Crystal  Space group  System  Method  Remark  Net moment [μB per atom]
VCrS<sub>4</sub>  P-6m2  -  PBE+D3(BJ)  -  0.1
CoAs  Pnma  +1.5% biaxial strain in the (001) plane  DFT (PBE)  -  0.1
FeHfNO  R3m  -  DFT (LDA)  -  0.8
BaFe2TiO6  R3  -  DFT (r2SCAN)  -  0.0
Ni<sub>3</sub>Co<sub>3</sub>Mn<sub>2</sub>  P-4m2  -  revTPSS  -  1.5
Hf<sub>4</sub>NiCo<sub>3</sub>  Im-3m  -  DFT (PBE)  -  0.3
Ni<sub>6</sub>CoPt  R-3m  -  DFT (r2SCAN)  -  0.8
Pt<sub>6</sub>CuGdO<sub>8</sub>  Pm-3  -  PBE+U  -  0.4
dichromium triselenide  R-3  -  DFT (LDA)  -  0.0
Bi<sub>4</sub>Mn<sub>2</sub>MgCa  Pmm2  -  DFT (PBEsol)  -  0.0
GdP  Fm-3m  -  LDA (VWN)  -  3.5
CoPdMn<sub>2</sub>  Pmmm  -  DFT (LDA)  not the ground state  1.4
cubic double perovskite OsCaBa<sub>2</sub>O<sub>6</sub>  -  (111) in-plane biaxial strain of +0.5%  WC  not the ground state  0.2
Mo6Fe4Co2B  Fd-3m  -  DFT (PBE)  -  0.1
Eu4Pd8Cu4C  P4/mmm  -  PBE+U  -  1.6
Rb6NiGe2O8  P-1  -  DFT (r2SCAN)  -  0.0